First-principles data

HSE06 predicts that SnGeP$_{4}$Te$_{8}$ (C2/m, No. 12) (on the lattice of SnGeAs4Te8) (remark: doubtful: a control may not isolate what it is meant to, or may not be quite as described) has a calculated lowest direct band-gap energy E$_{dir}$ of 0.384 eV.